DFT results

[vdW-DF2] N5 P1 Sc2 Si2 Sr2 (P1): average electron effective mass = 2.01 mₑ
[SevenNet-l3i5+D3(BJ) (machine-learned potential)] LiAgSr2As2 (P-4m2): enthalpy of mixing ΔH_mix from the P4/nmm end members LiSrAs and AgSrAs = -17.97 meV atom⁻¹
[DFT (LDA)] In1 N5 Sc2 Y2 (Immm) (remark: doubtful: it includes the strain energy of another functional's geometry): enthalpy of formation = -1.77 eV/atom
[DFT-HSE06] Cu1 Ge2 Ru1 Sr1 (I-4m2): lowest Γ-point phonon frequency excluding acoustic modes (imaginary reported as negative) = 120.8 1/cm
[vdW-DF-C09] Cu2ZnSnSe4 (I-42m): calculated bandgap energy = 0.00 eV [experimental value: Cu2ZnSnSe4 (kesterite, I-4): band gap 1.0 eV (approximate value)]
[rSCAN] Ag1 Al5 Y3 (P-62m): density of states within about 0.2 eV of the Fermi energy = 0.354 states/eV per atom
[LAK] In1 Y2 Zn1 (P4/mmm), +2.4% axial strain along [001] at fixed cross-section: density of states within about 0.2 eV of the Fermi energy = 0.629 states/eV per atom, average electron speed at the Fermi level = 4.024 10⁵ m/s, strain energy per atom = 3.062 meV atom⁻¹, σ (uniaxial, tension positive) = 2.016 GPa
[DFT-PBEsol] TiAl2 (Cmmm), -2% biaxial strain in the (100) plane: lowest Γ-point phonon frequency excluding acoustic modes (imaginary reported as negative) = 217.5 1/cm
[Hartree-Fock] As1 K2 Mg2 P1 (P4mm), 1/1 superlattice: calculated bandgap energy = 7.74 eV
[EV93] Ag1 Se2 Y1 (P-3m1): harmonic average of the effective mass of holes over crystal directions = 0.362 mₑ
[BEEF-vdW] TiCuZnIn (F-43m) (remark: without LO-TO splitting): highest Γ-point phonon frequency = 194 1/cm
[BLYP+D3(BJ)] Ag2 Ge1 Hg1 Se4 (I-42m): enthalpy of formation = -0.11 eV/atom
[DFT-PBEsol] Al1 Rb1 Si1 (P63/mmc) (remark: doubtful: the gap is so narrow that the bands may be inverted): average electron effective mass = 0.22 mₑ
[optB88-vdW] CrMn2Ni (P4/mmm) (remark: doubtful): net magnetic moment μ = 1.18 μB/atom
[PET-OMAD-S (machine-learned potential)] C6 Si5 Ta1 (P3m1): atomic volume = 11.0 A^3/atom
[PBEsol+D3] Bi3O4Br (P4/mmm): C13 = 39.53 GPa, C33 = 85.78 GPa, C44 = 28.38 GPa, Poisson's ratio (Hill) = 0.290, longitudinal sound velocity vl (polycrystalline) = 3.655 km s⁻¹, transverse sound velocity vt of the polycrystalline aggregate = 1.989 km s⁻¹
[DFT-HSE06] Br1 Cl2 Cu2 Hg1 I1 (P1), under biaxial strain of +0.8% in the (001) plane: calculated lowest direct band-gap energy E_dir = 1.765 eV, strain energy per atom = 0.249 meV atom⁻¹, mean biaxial stress (tension positive) = 0.175 GPa
[PET-OMat-S (machine-learned potential)] Sc1 Se1 Te1 (Cm): atomic volume = 28.1 A^3/atom
[vdW-DF3-opt2] Cu2 Ge1 La1 Si1 (I4mm): atomic volume = 17.3 A^3/atom
[DFT-PBEsol] Bi1 Te2 Ti1 (P-6m2): calculated bandgap energy = 0.00 eV
[vdW-DF2] Ge2 S1 Se1 Sn2 Te2 (Pm): atomic volume = 33.7 A^3/atom
[DFT-HSE06] VMnAl2 (F-43m), -3% uniaxial strain along [110], other dimensions held: lowest Γ-point phonon frequency excluding acoustic modes (imaginary reported as negative) = 187.7 1/cm
[PET-OMat-S (machine-learned potential)] Cl6 Na1 Rb1 Te1 (P312), -3.6% uniaxial deformation along [1-100]: atomic volume = 34.8 A^3/atom
[DFT-PBEsol] Be2 Sn1 Te5 Zn2 (Imm2): enthalpy of formation = -0.25 eV/atom
[WC] As4 Li6 Lu1 Y1 (C2/m), (100)-plane biaxial strain: +3%, cell clamped out of plane: calculated lowest direct band-gap energy E_dir = 0.148 eV
[HLE17] BeTe (F-43m), +2.25% shear strain between [110] and [001]: calculated lowest direct band-gap energy E_dir = 4.148 eV [experimental value: unstrained BeTe (F-43m): smallest direct gap 4.1 eV (298 K)]
[DFT (LDA)] Ge4P5N3 (R3): atomic volume = 13.6 A^3/atom
[DFT-PBEsol] C1 La1 Mo2 Si2 (P4/mmm), +0.8% uniaxial deformation along [110]: density of states within about 0.2 eV of the Fermi energy = 0.479 states/eV per atom, strain energy per atom = 0.817 meV atom⁻¹, σ (uniaxial, tension positive) = 2.007 GPa
[DFT-PBEsol] Co4 Ge1 Mn3 (I4/mmm), under biaxial strain of +0.8% in the (100) plane (remark: without LO-TO splitting): highest Γ-point phonon frequency = 301 1/cm
[DFT-PBEsol] Ba2 F1 In1 O3 (P4/nmm): lowest Γ-point phonon frequency excluding acoustic modes (imaginary reported as negative) = 40.30 1/cm
[DFT-HSE06] H6 Na2 Pd1 (Fm-3m), +2% uniaxial deformation along [001]: calculated lowest direct band-gap energy E_dir = 4.638 eV
[MACE-MPA-0+D3(BJ) (machine-learned potential)] Ba1 Na2 O4 Sn1 (I-42m): bulk modulus K = 61 GPa